{"compound": "gas-phase silylation reaction Sc(N(CH₃)₂)3 + SiH₄ → Sc(N(CH₃)₂)2(SiH₃) + HN(CH₃)₂", "method": "transition-state theory with Eckart tunneling on ωB97M-V//ωB97X-D3(BJ)", "remark": "not checked against measurements", "common logarithm of the limiting high-pressure reaction probability per collision at 100 °C": -11.1, "common logarithm of the limiting high-pressure reaction probability per collision at 200 °C": -9.2, "common logarithm of the limiting high-pressure reaction probability per collision at 300 °C": -8.1, "common logarithm of the limiting high-pressure reaction probability per collision at 400 °C": -7.3}
{"compound": "gas-phase reaction Hf(CH3O)3Cp + SiH(OSiH3)3 → HfH(CH3O)3 + Si(OSiH3)3(cyclo[CHCHCHCHCH])", "system": "second reactant: a molecular model of a hydride; surface modeled: silica", "method": "transition-state theory with Eckart tunneling on ωB97M-V//ωB97X-D3(BJ)", "remark": "not checked against measurements; another of the model's groups binds in the highest saddle, which may lie too low", "common logarithm of the limiting high-pressure reaction probability per collision at 100 °C": -22.1, "common logarithm of the limiting high-pressure reaction probability per collision at 200 °C": -19.1, "common logarithm of the limiting high-pressure reaction probability per collision at 300 °C": -17.1, "common logarithm of the limiting high-pressure reaction probability per collision at 400 °C": -15.6}